α-cristobalite SiO2(101) with 4.9 single silanols per nm², band of the C-C stretch of CH bonded to two C and Ru (the lower in wavenumber of 2 such; one mode per cell) at the reacting site after the step O-H* + RuCp2 → O-Ru(C5H5)* + CpH, 1.6 nm² cell; r2SCAN+rVV10 (remark: the product may have lower forms); average interatomic distance in the bonds that stretch 1.435 angstrom; Cartesian interatomic force constant along the bond 27.6 eV/Å²; weight of the assigned motion in the band 77 %
Ta2AlC (space group P63/mmc), migration of the Fe interstitial; r2SCAN meta-GGA; local magnetic moment on Fe in the most stable configuration 1.93 Bohr magnetons; defect relaxation volume in the ground state 9.1 Å^3; nearest iron-aluminum separation in the lowest-energy state 2.24 angstrom; nearest iron-tantalum separation in the lowest-energy state 2.60 angstrom